BiCu2O4 (I41/a)
functional: r²SCAN
rms vibrational amplitude of bismuth along a single axis at T = 298 K: 0.081 Å
rms vibrational amplitude of copper along a single axis at T = 298 K: 0.072 Å
rms vibrational amplitude of oxygen along a single axis at T = 298 K: 0.088 Å